Calculated properties

crystal & space group & functional & net magnetic moment [μB per atom] \\
\hline
TiMoN2 & Pmmn & HSE06 & 0.00 \\